Computed values

According to r2SCAN+rVV10//rev-vdW-DF2, CH3OH adsorbed on Rh(111) precovered with 1.9 (EtCp) per nm² (1.57 nm² cell) (remark: the same calculation in rev-vdW-DF2 missed its lab check on clean surfaces; the slab's lower magnetic state isn't used) has an adsorption energy (negative if bound) of -0.68 eV.
At the RPBE//rev-vdW-DF2 level, TiCl4 adsorbed on Al-terminated Al3Ti(110) precovered with 17.9 Ti per nm² (1.4 nm² cell) (remark: the same calculation in rev-vdW-DF2 missed its lab check on clean surfaces; the surface itself rearranges; the program warned about an electronic state; it may split as it lands) shows an adsorption energy (negative if bound) of -5.05 eV and a change in adsorption energy from the clean surface (positive if weaker) of -3.98 eV.
According to rev-vdW-DF2, Ni(EtCp)2 adsorbed on Ni/Si-terminated NiSi(010) (axes b < a < c) (remark: this method missed its lab check) has an adsorption energy (negative if bound) of -2.39 eV and a formation energy (against Ni(s), CH4(g) and H2(g)) of 12.73 eV.
At the HSE06-D3//r2SCAN+rVV10 level, octafluorocyclobutane adsorbed on chlorinated rutile TiO2(110), with 2.6 terminal Cl and 2.6 bridging Cl per nm² (not dissociated, surface concentration 0.87E14 cm-2) (remark: not checked against measurements; depends on the slab's thickness) shows an adsorption energy (negative if bound) of -0.53 eV.